compound; system; method; remark; result
one Cl atom on free-standing monolayer h-BN with a divacancy; at the transition state for passing through; r2SCAN+rVV10; bonds of the sheet break open; computed gap between the filled and empty levels at Γ (in a periodic sheet of 70 atoms) 0.47 eV
one H2 molecule on a substrate-free single-layer h-BN nanosheet with a triangular N-centered tetravacancy lined by 6 O atoms in place of the original rim atoms; in its physisorption well; HSE06-D3(BJ) on r2SCAN+rVV10 geometries; -; computed gap between the filled and empty levels at Γ (in a periodic sheet of 68 atoms) 5.86 eV